At the DFT-r2SCAN level, Ag5InGe in P4/mmm shows a density of states within about 0.2 eV of the Fermi level of 0.345 states/eV per atom.